| Compound | Space group | Case | Method | Remark | Result |
|---|---|---|---|---|---|
| gadolinium tungsten oxide Gd<sub>2</sub>W<sub>2</sub>O<sub>9</sub> | P2<sub>1</sub>/c, #14 | - | DFT (r2SCAN) | - | volume per atom 12.4 Å³ per atom |
| HfCuSn intermetallic | P6<sub>3</sub>mc, #186 | - | DFT (r2SCAN) | - | plasma frequency 3.2 eV; rms Fermi velocity 0.49 ×10⁶ m/s; N_↑(E<sub>F</sub>) + N_↓(E<sub>F</sub>) 0.31 per eV per atom; electron-phonon coupling strength 0.28; electron–phonon transport coupling constant λ<sub>tr</sub> 0.29; median phonon energy weighted by α_tr²F(ω)/ω 12 meV |
| MgHg2Se2S | Cmc21 | holes | HSE06 + SOC | - | thermoelectric power at 300 K and a carrier density of 1e+18 cm⁻³ 485 μV K⁻¹; thermoelectric power at 300 K and a carrier density of 1e+19 cm⁻³ 296 μV K⁻¹; thermoelectric power at 300 K and a carrier density of 1e+20 cm⁻³ 145 μV K⁻¹; thermoelectric power at 300 K and a carrier density of 1e+21 cm⁻³ 49 μV K⁻¹ |
| titanium tin oxide TiSn<sub>9</sub>O<sub>20</sub> | C2/m, #12 | hole-type charge carriers | r²SCAN + SOC | - | thermoelectric power at 600 K and a carrier density of 1e+18 cm⁻³ 641 μV K⁻¹; thermoelectric power at 600 K and a carrier density of 1e+19 cm⁻³ 443 μV K⁻¹; thermoelectric power at 600 K and a carrier density of 1e+20 cm⁻³ 250 μV K⁻¹; thermoelectric power at 600 K and a carrier density of 1e+21 cm⁻³ 81 μV K⁻¹ |
| potassium zinc bromide K<sub>2</sub>ZnBr<sub>4</sub> | P2<sub>1</sub>, #4 | - | r²SCAN+rVV10 and r²SCAN | signs depend on the cell's orientation | e<sub>34</sub> 0.02 C m⁻²; e<sub>36</sub> 0.00 C m⁻² |
| zinc aluminum oxide ZnAl<sub>4</sub>O<sub>7</sub> | C2/c, #15 | - | DFT (r2SCAN) | - | maximum phonon wavenumber 975 cm-1; maximum ω<sub>LO</sub>(Γ) 975 cm-1; mean vibrational frequency 465 cm-1; Debye temp. (from avg. phonon frequency) 893 K; widest gap in the phonon density of states 0 cm-1; zero-point energy 86.5 meV atom⁻¹ |
| zinc indium gallium telluride ZnInGaTe<sub>4</sub> | I-4, #82 | 600 K | r²SCAN+rVV10 | - | lattice contribution to the thermal conductivity parallel to a 2.2 W/mK; b-direction phonon thermal conductivity k<sub>ph</sub> 2.2 W/mK; κ<sub>lat</sub> (c axis) 1.8 W/mK |
| scandium nickel arsenide ScNiAs | F-43m, #216 | - | DFT (r2SCAN) | - | electronic dielectric constant 16.0; lattice contribution to the static dielectric constant 3.61; RI 4.00; optical anisotropy Δn 0.000; below-gap reflectance 0.360; high-frequency polarizability α<sub>∞</sub> 9.67 Å³ per formula unit |
| ordered Ba<sub>0.5</sub>Sr<sub>0.5</sub>As | P-62m, #189 | - | r²SCAN+rVV10 and r²SCAN | - | C11 68.9 GPa; C12 33.1 GPa; C13 25.0 GPa; C33 63.1 GPa; C44 22.1 GPa |
| Mn(BF<sub>4</sub>)<sub>2</sub> | Pnma, #62 | - | r²SCAN+U and HSE06 | has imaginary modes | electronic dielectric constant 1.91; lattice contribution to the static dielectric constant 3.02; RI 1.38; optical anisotropy Δn 0.002; below-gap reflectance 0.026; high-frequency polarizability α<sub>∞</sub> 7.02 Å³ per formula unit |
| titanium vanadium nitride Ti<sub>7</sub>VN<sub>8</sub> | Fm-3m, #225 | V 2p, reference: vanadium, in space group 229 | DFT (r2SCAN) | - | binding energy E<sub>B</sub> (E<sub>F</sub> = 0) 512.84 eV; core-electron binding energy shift (ΔCEBE) 0.74 eV; core-level binding energy shift due to initial-state effects 0.66 eV; final-state relaxation component of ΔBE 0.08 eV |
| FeSi<sub>4</sub>P<sub>4</sub> | P1, #1 | - | r²SCAN + SOC | The undoped crystal's own electrons and holes change the coefficient by 10 μV/K or more up to 10¹⁸ per cm³ at 900 K, and the second set's often at heavier doping and lower temperature too. Those values hang on the gap, and on giving electrons and holes the same relaxation time. r2SCAN usually makes a gap too narrow. HSE06 gives these bands a gap of 1.76 eV | intrinsic charge-carrier density (n<sub>i</sub>, 600 K) 1.3e+15 cm⁻³; intrinsic charge-carrier density (n<sub>i</sub>, 900 K) 1.7e+17 cm⁻³ |
| orthorhombic AgInS<sub>2</sub> | - | - | DFT (r2SCAN) | - | hole polaron coupling constant α 0.97; electron Fröhlich coupling constant 0.38 |
| C2H9Ag2N2S3Sb | Pc | - | r²SCAN+rVV10 and r²SCAN | signs depend on the cell's orientation | d31 coefficient -0.6 pC/N; d32 coefficient 1.4 pC/N; d33 coefficient -6.4 pC/N; d35 coefficient 1.5 pC/N |
| Ca2Ir2Si | C2/c | - | r²SCAN + SOC | The undoped crystal's own electrons and holes change the coefficient by 10 μV/K or more up to 10²¹ per cm³ at 300 K, up to 10²¹ at 600 K and up to 10²¹ at 900 K, and the second set's often at heavier doping and lower temperature too. Those values, of which some even have their sign reversed, hang on the overlap, and on giving electrons and holes the same relaxation time. HSE06 gives these bands no gap | intrinsic Seebeck coefficient along the direction of highest electrical conductivity at 300 K -13 μV K⁻¹; intrinsic Seebeck coefficient along the direction of highest electrical conductivity at 600 K -23 μV K⁻¹; intrinsic Seebeck coefficient along the direction of highest electrical conductivity at 900 K -30 μV K⁻¹; Seebeck coefficient α without doping (second most conductive axis, T = 300 K) 1 μV K⁻¹; Seebeck coefficient α without doping (second most conductive axis, T = 600 K) 2 μV K⁻¹; Seebeck coefficient α without doping (second most conductive axis, T = 900 K) 6 μV K⁻¹ |
| potassium magnesium antimonide KMgSb | P4/nmm, #129 | - | r²SCAN+rVV10 | - | mean on-site force constant Φ<sub>ii</sub> of K 27 N/m; mean on-site force constant Φ<sub>ii</sub> of Mg 68 N/m; mean on-site force constant Φ<sub>ii</sub> of Sb 81 N/m |